First-principles data

Compound	Space group	System	Functional	Remark	Distance from the Ge atom to its nearest neighbour, O (charge +2) [Å]	Displacement of the Ge atom from the lattice site (charge +2) [Å]	Distance from the Ge atom to its nearest neighbour, O (charge 0) [Å]	Displacement of the Ge atom from the lattice site (charge 0) [Å]
zinc orthostannate	P4$_1$22	Ge on the Sn site (Ge$_{\mathrm{Sn}}$)	HSE06	this charge state isn't settled	1.83	0.30	1.88	0.02